Simulation summary

Calculations on an In atom (bonded to 5 O and 1 H; to 6 O without the defect; 2.24 Å from the defect) at an O vacancy holding two H (charge +2; as one H on metal and a hydroxyl; the missing O was bonded to 3 In and 1 Zn; nearest metals Zn at 1.9 Å, In at 2.2 Å, In at 2.2 Å, In at 2.7 Å and Zn at 3.3 Å) in indium zinc oxide (amorphous, 1 In per 1 Zn) with DFT-r2SCAN (remark: not checked against measurements; a learned potential made the glass; the structure isn't a minimum in HSE06; without the cell's charged background, about 0.2 eV higher per unit of positive charge; with the core hole its sign may differ) yield an initial-state In 1s binding-energy shift (relative to its element's mean in the defect-free film) of -0.03 eV and an initial-state In 1s binding-energy shift (relative to the same atom without the defect) of 0.41 eV.